At the DFT-LDA level, Si-doped polar orthorhombic HfO₂ (Pca2₁) with Si on 6.25% of cation sites (coherent with the (001) plane of the polar phase at -3% biaxial strain, in its own most stable orientation, one SQS supercell (Hf₃₀Si₂O₆₄)) (remark: not checked against measurements) shows a total energy relative to the ferroelectric orthorhombic (Pca2_1) film of -30.2 meV per formula unit. At the r2SCAN+rVV10 level, polar orthorhombic (Pca21) ZrO2 with Ba on 3.12% of the cation sites and compensating vacancies on 1.56% of the O sites (clamped to the polar phase's (001) plane at -1% biaxial strain, in its own lowest orientation, one quasi-random Zr31BaO63 cell) (remark: not checked against measurements) shows a total energy relative to the ferroelectric orthorhombic (Pca2_1) film of 0.0 meV per formula unit. According to GGA-PBEsol, monoclinic (P21/c) HfO2 with uncompensated vacancies on 1.56% of the O sites (clamped to the polar phase's (001) plane at +2% biaxial strain, in its own lowest orientation, Hf32O63 cell) (remark: not checked against measurements) has a total energy relative to the ferroelectric orthorhombic (Pca2_1) film of -86.3 meV per formula unit. According to r2SCAN+rVV10, monoclinic HfO₂, space group P21/c, doped with calcium (3.12% of cation sites) and containing 1.56% compensating oxygen vacancies (coherent with the (001) plane of the polar phase at -1% biaxial strain, in its own most stable orientation, one SQS supercell (Hf₃₁CaO₆₃)) (remark: not checked against measurements) has a total energy relative to the ferroelectric orthorhombic (Pca2_1) film of -28.6 meV per formula unit. According to GGA-PBEsol, monoclinic (P21/c) HfO2 (clamped to the polar phase's (011) plane at +3% biaxial strain, in its own lowest orientation) (remark: not checked against measurements) has a total energy relative to the ferroelectric orthorhombic (Pca2_1) film of -23.6 meV per formula unit. At the r²SCAN level, polar orthorhombic HfO₂ (space group 29) with cation-site Mg at 3.12% and compensating O vacancies on 1.56% of the O sublattice (coherent with the (111) plane of the polar phase at +1% biaxial strain, in its own most stable orientation, one SQS supercell (Hf₃₁MgO₆₃)) (remark: not checked against measurements) shows a total energy relative to the ferroelectric orthorhombic (Pca2_1) film of 0.0 meV per formula unit. At the GGA-PBEsol level, tetragonal (P42/nmc) ZrO₂ doped with 6.25 at.% Ti (cation basis) (coherent with the (111) plane of the polar phase at -3% biaxial strain, in its own most stable orientation, one SQS supercell (Zr₃₀Ti₂O₆₄)) (remark: the same calculation in r2SCAN+rVV10 missed its lab check; the tetragonal cell is distorted, and is tetragonal only on average) shows a total energy relative to the ferroelectric orthorhombic (Pca2_1) film of -43.7 meV per formula unit. At the r²SCAN level, P21/c Hf₀.₅Zr₀.₅O₂ with 6.25% of the cations replaced by Ce (coherent with the (001) plane of the polar phase at -3% biaxial strain, in its own most stable orientation, one SQS supercell (Hf₁₅Zr₁₅Ce₂O₆₄)) (remark: not checked against measurements) shows a total energy relative to the ferroelectric orthorhombic (Pca2_1) film of -31.8 meV per formula unit.